Simulation summary

PET-OMAD-S (machine-learned potential) gives ZnAgPd$_{2}$ (space group Fm$\bar{3}$m, No. 225) (pressurized to 12 GPa) (remark: without LO-TO splitting) an ω$_{max}$(Γ) of 235 cm⁻¹.
PBEsol gives Be4ZnCd3Se8 (space group P1) a ΔE$_{f}$ of -0.67 eV per atom.